DFT results

Calculations on a-Co35Mo65 (liquid-quenched, initial magnetic moments all aligned) with PBEsol (remark: a learned potential made the glass) yield a mean local moment magnitude of 0.01 μB and a largest magnitude of a site magnetic moment of 0.32 μB.